DFT results

C20H6F8N6O6 (P-1) by r2SCAN+rVV10 => average Bader volume of C 7.2 Å³, average Bader volume of H 6.0 Å³, average Bader volume of O 13.6 Å³, average Bader volume of N 15.6 Å³, average Bader volume of F 15.1 Å³